crystal  space group  case  measured  functional  remark  result
Au5 Cr3  Cmmm, #65  P = 4 GPa  -  hybrid DFT (HSE06)  not the ground state  net magnetic moment μ 1.70 μB/atom
In2Al5P3Sb4  R3m  -  -  hybrid DFT (HSE06)  -  calculated Eg^dir 0.434 eV
B2 Ru3 Si2  Cmmm, #65  -  -  optB88-vdW  -  formation energy from the elements -0.12 eV/atom
Mn2 Mo1 Ni1 O6  R3, #146  -  -  DFT (PBEsol)  doubtful  net magnetic moment μ 0.72 μB/atom
Ni3 V4  P6/mmm, #191  -  -  DFT-LDA  -  mean atomic volume 11.4 A^3/atom
Co2 Ga2 Yb1  I4/mmm, #139  (001)-plane biaxial strain: -2%  -  hybrid DFT (HSE06)  -  DOS within ~0.2 eV of EF 0.574 states/eV per atom
Br2 Co1 Cr1 S2  -  2D form, uniaxially strained by +2% along a shortest lattice vector  -  DFT (r2SCAN)  -  ionization energy 6.21 eV
In2Al2NAs3  P-4m2  -  -  TM  -  mean atomic volume 21.8 A^3/atom
Cl1 Ho1 In2 O4  P4/mmm, #123  -  -  DFT (r2SCAN)  doubtful: the cell isn't fully relaxed  mean atomic volume 16.1 A^3/atom
Be1 Pb3 S4  R-3m, #166  -  -  PET-OMAD-S (machine-learned potential)  without LO-TO splitting  ω_max(Γ) 359 cm⁻¹
C8H14O4  P1, #1  (010)-plane biaxial strain: +1%  -  r²SCAN+D3(BJ)  -  calculated Eg^dir 5.723 eV
Al3 Co1 Ni3 Pt1  Amm2, #38  (010)-plane biaxial strain: +0.5%  -  DFT (r2SCAN)  -  mean atomic volume 12.0 A^3/atom
Hg4 Te7 Zn3  R3m, #160  29% unlike-species pairs, R3m ordering  -  DFT (r2SCAN)  doubtful: the gap is so narrow that the bands may be crossed or inverted  calculated Eg^dir 0.084 eV
Ag1 F6 Re1  R-3, #148  -  -  DFT (r2SCAN)  doubtful  mean atomic volume 14.8 A^3/atom
CdSr2MnO5  Immm  -  -  DFT-LDA  not the ground state  formation energy from the elements -2.37 eV/atom
Pd8 Zr1  I4/mmm, #139  -  -  EAM (force field)  -  incompressibility 152 GPa
Fe3PtPdNi7  Pmmm  +1.8% shear strain between [010] and [001]  -  EAM (force field)  -  E_strain 1.238 meV per atom; shear stress σs 1.889 GPa
Ag1 Co6 Ni1  P4/mmm, #123  -  -  MACE-MPA-0 (machine-learned potential)  -  elastic stiffness c44 110.7 GPa; ν (Hill average) 0.297; vL (polycrystal) 5.619 km/s; polycrystalline transverse sound velocity 3.020 km/s; ΘD (elastic) 440.4 K
Cu2 Dy1 Sn2  I4/mmm, #139  -  -  DFT (PBEsol)  -  degree of spin polarisation around EF -82.51 %; largest on-site spin moment 4.528 Bohr magnetons
In3 Pd2  P-3m1, #164  (10-10)-plane biaxial strain: -1%  -  DFT (PBEsol)  doubtful  E_strain 2.380 meV per atom
Mn1 Nb4  I4/m, #87  -  -  PET-OMat-S (machine-learned potential)  -  formation energy from the elements 0.01 eV/atom
Be1 Ca1 P2 Se3 Te3  P1, #1  -  -  r²SCAN+D3(BJ)  -  mean atomic volume 28.5 A^3/atom
Pd4AuIn  C2/m  -1.6% biaxial strain in the (001) plane  -  PET-OMAD-S (machine-learned potential)  -  mean atomic volume 15.5 A^3/atom
LiNbO3-type ZnSnO3  R3c  +3.6% uniaxial strain along [1-100]  unstrained ZnSnO3 (R3c): band gap = 3.4 eV  hybrid DFT (HSE06)  -  calculated Eg^dir 2.976 eV; E_strain 10.38 meV per atom; uniaxial normal stress (compression negative) 8.252 GPa